Q: What does r2SCAN+rVV10 give for the reaction Hf-O + NH3 → Hf-NH2 + H-O of one molecule with one Hf-O bond in a-HfSiO4 (for one representative 2.16 Å Hf–O bond, attacked Hf coordinated by 7 O, leaving O by 3 Hf, at 90° and 147° to the breaking bond) (remark: barely checked against measurements; a learned potential made the glass; other bonds change too; probably about 0.2 eV too low, to judge by coupled cluster on molecules; the search is unsure in glasses with a metal; the attacked bond doesn't fully break)?
A: The saddle-point energy (isolated molecule + pristine glass taken as zero) is 1.18 eV.

Task: estimate the r2SCAN+rVV10 result for the reaction N-H* + Ru(EtCp)2 → N-Ru(EtCp)* + EtCpH (Ru(EtCp)2 = bis(ethylcyclopentadienyl)ruthenium) at a full inhibitor layer of benzotriazole (bound by benzotriazole + NH2* → C6H4N3* + NH3; 3.4 per nm²) on NH2/NH-terminated amorphous Si3N4 (4.3 NH2/nm², 4.3 NH/nm²) (in-plane cell area 1.16 nm²) (remark: not checked against measurements; a structure isn't fully relaxed; from a constrained structure, not a true saddle; its edge-sharing tetrahedra may be unusually reactive; one patch of a glass that a learned potential made; the slab has a lower form).
Answer: transition-state energy referenced to the reactants at infinite separation 5.82 eV, ΔE‡ (from the adsorbed state) 6.52 eV and TS energy on the inhibited surface relative to that on the uninhibited surface, each at its best site 4.20 eV

Q: What does r2SCAN+rVV10 give for the reaction [C4H9S]* + HfCl4 → Cl* + [C4H9S]HfCl3* at a full inhibitor layer of butanethiol (bound by BuSH → C4H9S* + ½ H2; 5.9 per nm²), less one molecule per cell, on Mo (110), bare (in-plane cell area 1.54 nm²) (remark: not checked against measurements; the top may be a constrained point on the way into the layer)?
A: The transition-state energy referenced to the reactants at infinite separation is 1.31 eV.

Task: estimate the optB88-vdW//r2SCAN+rVV10 result for the reaction O-H* + Ru(tmm)(CO)3 → O-Ru(CO)3(tmm·H)* (Ru(tmm)(CO)3 = tricarbonyl(trimethylenemethane)ruthenium) at a full inhibitor layer of (tert-butyl)(dimethylamino)dimethylsilane (bound by SiMe2(tBu)(NMe2) + H* → SiC6H15* + C2H7N; 2.1 per nm²), less one molecule per cell, on amorphous SiO2 film surface with an areal OH density of 4.1/nm² (in-plane cell area 1.45 nm²) (remark: not checked against measurements; from a constrained structure, not a true saddle; one patch of a glass that a learned potential made; the slab has a lower form).
Answer: transition-state energy referenced to the reactants at infinite separation 0.31 eV, ΔE‡ (from the adsorbed state) 1.20 eV and TS energy on the inhibited surface relative to that on the uninhibited surface, each at its best site 0.41 eV

Task: estimate the rev-vdW-DF2//r2SCAN+rVV10 result for the reaction O-H* + Ru(acac)3 → O-Ru(acac)2* + Hacac (Ru(acac)3 = tris(acetylacetonato)ruthenium) on amorphous TiO2 film surface with an areal OH density of 4.1/nm² (in-plane cell area 1.46 nm²) (remark: r2SCAN+rVV10 missed its lab check on barriers; one patch of a glass that a learned potential made; the saddle covers only part of the step).
Answer: transition-state energy referenced to the reactants at infinite separation 0.03 eV

Task: estimate the optB88-vdW//r2SCAN+rVV10 result for the reaction [CH3S]* + Ru(tmm)(CO)3 → [CH3S]Ru(tmm)(CO)2* + CO (Ru(tmm)(CO)3 = tricarbonyl(trimethylenemethane)ruthenium) at a full inhibitor layer of methanethiol (bound by MeSH → CH3S* + ½ H2; 6.1 per nm²), less one molecule per cell, on Cu (111), bare (in-plane cell area 1.48 nm²) (remark: not checked against measurements; an unconfirmed saddle).
Answer: transition-state energy referenced to the reactants at infinite separation 0.92 eV and ΔE‡ (from the adsorbed state) 1.85 eV

Q: What does rev-vdW-DF2//r2SCAN+rVV10 give for the reaction [C4H9O3P]H* + Hf(NMe2)4 → [C4H9O3P]Hf(NMe2)3* + HNMe2 (Hf(NMe2)4 = tetrakis(dimethylamido)hafnium) at a full inhibitor layer of butylphosphonic acid (bound by BuPO3H2 → PC4H10O3* + H*; 3.8 per nm²), less one molecule per cell, on bare C54 TiSi2(001) surface (in-plane cell area 1.57 nm²) (remark: not checked against measurements; from a constrained structure, not a true saddle; the slab has a lower form; the true top may be higher)?
A: The transition-state energy referenced to the reactants at infinite separation is -0.32 eV and the ΔE‡ (from the adsorbed state) is 0.50 eV.

Task: estimate the r2SCAN+rVV10 result for the reaction O-H* + Ru(tmm)(CO)3 → O-Ru(CO)3(tmm·H)* (Ru(tmm)(CO)3 = tricarbonyl(trimethylenemethane)ruthenium) at a full inhibitor layer of ethanol (bound by EtOH + OH* → C2H5O* + H2O; 4.7 per nm²), less one molecule per cell, on amorphous Ta2O5 film surface with an areal OH density of 4.7/nm² (in-plane cell area 1.27 nm²) (remark: not checked against measurements; one patch of a glass that a learned potential made; the slab has a lower form).
Answer: transition-state energy referenced to the reactants at infinite separation 0.59 eV, ΔE‡ (from the adsorbed state) 1.24 eV, TS energy on the inhibited surface relative to that on the uninhibited surface, each at its best site 0.33 eV and ΔEr for forming the adsorbed products from the non-interacting reactants -0.85 eV

Task: estimate the optB88-vdW//r2SCAN+rVV10 result for the reaction Mo(CO)6 → Mo(CO)5* + CO at a full inhibitor layer of methanesulfonic acid (bound by MeSO3H + OH* → CH3SO3* + H2O; 3.6 per nm²) on amorphous Al2O3 film surface with an areal OH density of 7.2/nm² (in-plane cell area 1.11 nm²) (remark: not checked against measurements; an unconfirmed saddle; one patch of a glass that a learned potential made; the slab has a lower form).
Answer: transition-state energy referenced to the reactants at infinite separation 2.11 eV and ΔE‡ (from the adsorbed state) 2.77 eV

Q: What does optB88-vdW//r2SCAN+rVV10 give for the reaction Hf(NEtMe)4 → C12H31HfN4* + H* (by C-H scission; Hf(NEtMe)4 = tetrakis(ethylmethylamido)hafnium) at a full inhibitor layer of butylphosphonic acid (bound by BuPO3H2 → PC4H10O3* + ½ H2; 5.7 per nm²) on Ru (0001), bare (in-plane cell area 1.57 nm²) (remark: not checked against measurements; a structure isn't fully relaxed; a surface atom is drawn up, over an unknown barrier; from a constrained structure, not a true saddle; its electronic state is in doubt; the inhibitors move aside, over an unknown barrier; the reference layer relaxed to a lower form)?
A: The transition-state energy referenced to the reactants at infinite separation is 7.78 eV, the ΔE‡ (from the adsorbed state) is 8.71 eV and the TS energy on the inhibited surface relative to that on the uninhibited surface, each at its best site is 10.41 eV.

Task: estimate the optB88-vdW//r2SCAN+rVV10 result for the reaction O-[C6H11]* + Hf(NMe2)4 → O-Hf(NMe2)3* + [C6H11]NMe2 (Hf(NMe2)4 = tetrakis(dimethylamido)hafnium) at a full inhibitor layer of 3-hexyne (bound by hexyne + H* → C6H11*; 2.5 per nm²), less one molecule per cell, on amorphous HfO2 film surface with an areal OH density of 6.7/nm² (in-plane cell area 1.19 nm²) (remark: not checked against measurements; an unconfirmed saddle; one patch of a glass that a learned potential made).
Answer: transition-state energy referenced to the reactants at infinite separation -0.08 eV and ΔE‡ (from the adsorbed state) 1.23 eV

Q: What does r2SCAN on r2SCAN+rVV10 geometries give for the reaction Si-O + H2S → Si-SH + H-O of one molecule with one Si-O bond in methyl-terminated OSG (SiCOH) with Me/Si ≈ 0.67 (Si27C18O45H54 cell) (lowest value found among bonds of this type) (remark: barely checked against measurements; the glass is a bond-switching model; probably about 0.2 eV too low, to judge by coupled cluster on molecules)?
A: The saddle-point energy (isolated molecule + pristine glass taken as zero) is 1.66 eV.